PBEsol gives the point defect Sn_Ir in IrAl3 (P6_3/mmc, #194) (with 12.5% tin) an average distance from the dopant site to its 11 nearest neighbors of 2.939 Å and a volumetric strain based on volume per atom of 4.470 %.
r2SCAN predicts that the point defect Ag_In (11-fold site) in Pd2In3 (P-3m1, #164) (1-in-27 replacement) has an average distance from the dopant site to its 11 nearest neighbors of 2.987 Å and a volumetric strain based on volume per atom of -0.279 %.
r2SCAN predicts that the point defect Sb_Sn in La8CuSn2 (P-1, #2) (1-in-6 replacement) (remark: doubtful: the result may have an error that comes from the set-up or the analysis) has an average distance from the dopant site to its 11 nearest neighbors of 3.536 Å.